Simulation summary

Within DFT (PBEsol), Ge substituting for Bi (next to 4 Au and 6 Sb) in In3Au4Sb3Bi2 (Cm) (1 in 6) is found to have a ΔE_sub of 0.30 eV.
Pt substituting for Ag (next to 3 Ga and 6 Sc) in ScAgGa (P31m) (1 in 9) was studied in BEEF-vdW, where its ΔE_sub equals -2.32 eV.
Ga substituting for Cd in CdHg3Se4 (I-42m) (1 in 4) was studied in r2SCAN+SOC (remark: doubtful: it includes the strain energy of another functional's geometry), where its ΔE_sub equals 0.45 eV.
Within PET-OMAD-S (machine-learned potential), a Bi-for-Mo substitution in Mo1 N1 (P3m1) (1 in 18) is found to have a ΔE_sub of 4.71 eV.
Within PET-OMAD-S (machine-learned potential), a Cd-for-In substitution in B4 In1 P5 (Imm2) (1 in 5) is found to have a ΔE_sub of -0.17 eV.
S substituting for N in HfTiN (P3m1) (1 in 9) was studied in r2SCAN+D3(BJ)-ATM, where its ΔE_sub equals 1.28 eV.
A Nb-for-Ta substitution (12-fold site) in B2 Ta3 (P4/mbm) (1 in 24) was studied in DFT (r2SCAN), where its ΔE_sub equals 0.05 eV.
A Si-for-Al substitution in Al1 Pt3 (Pm-3m) (1 in 8) was studied in r2SCAN+SOC (remark: doubtful: it includes the strain energy of another functional's geometry), where its ΔE_sub equals 1.40 eV.
Within BEEF-vdW, a Fe-for-Ni substitution (site 1 of 5) in Mn1 Mo1 Ni14 (P4/mmm) (1 in 28) (remark: doubtful: it includes the strain energy of another functional's geometry) is found to have a ΔE_sub of -0.42 eV.
Ti substituting for Zr in HfZrSbAs (P63mc) (1 in 8) was studied in hybrid DFT (HSE06), where its ΔE_sub equals 0.81 eV.
Within hybrid DFT (HSE06), Li substituting for Ag (14-fold site) in La4PdAg3 (P4/mmm) (1 in 12) (remark: doubtful: it includes the strain energy of another functional's geometry) is found to have a ΔE_sub of 0.62 eV.
Within DFT-LDA, a Se-for-Te substitution (site 3 of 3) in Te3 Zr1 (P2_1/m) (1 in 24) is found to have a ΔE_sub of -0.19 eV.
A K-for-Sr substitution in O6 Sc2 Sr1 Ti1 (Pmn2_1) (1 in 4) was studied in DFT (r2SCAN), where its ΔE_sub equals 4.57 eV.
Within hybrid DFT (HSE06), an Y-for-Zr substitution (site 1 of 4) in Te6 Zr5 (P-3m1) (1 in 15) is found to have a ΔE_sub of -0.49 eV.
Within hybrid DFT (HSE06), a Sb-for-Ta substitution in Mg1 O6 Ta2 (P4_2/mnm) (1 in 8) is found to have a ΔE_sub of 5.45 eV.
Sb substituting for Si (4-fold site) in ScPt2Si2 (P4/nmm) (1 in 16) was studied in SevenNet-l3i5 (machine-learned potential), where its ΔE_sub equals 0.78 eV.